| Formula | Symmetry | Case | Functional | Result |
|---|---|---|---|---|
| SrCaSi | Pnma | N on Si's site | r2SCAN with HSE06 band edges | N_unpaired (q = +1) 0.00; N_unpaired (q = 0) 1 |
| WMoSe2S2 | P-6m2 | Re on W's site | r2SCAN+rVV10 with HSE06 band edges | N_unpaired (q = +1) 0.00; N_unpaired (q = 0) 1 |
| triclinic BiZn₂VO₆ | P-1 | interstitial H | r2SCAN with HSE06 band edges | N_unpaired (q = +1) 0.00; N_unpaired (q = 0) 1; N_unpaired (q = -1) 0.00 |
| rhombohedral Bi₂TeS₂ | R3m | Fe substitutional on Bi, 3a position with (x, y, z) = (0, 0, 0) | r2SCAN+rVV10 with HSE06 band edges | N_unpaired (q = +3) 4; N_unpaired (q = +2) 3; N_unpaired (q = 0) 5; N_unpaired (q = -1) 4 |